First-principles data

[PET-MAD-S 1.6 (machine-learned potential)] La₂GeCN₄F₂ (C2/m, #12): θ_D from elastic constants = 325.5 K